At the the Bethe-Salpeter equation for an X-ray absorption spectrum (on r2SCAN's bands) level, Zn$_{2}$HgS$_{3}$ (#43) shows a cross-section at the first peak of the S K edge by the Bethe-Salpeter equation of 0.25 Mb.
According to HSE06+D3, In$_{2}$Bi$_{4}$S$_{9}$ (#165) has an energy of formation of -0.5 eV per atom.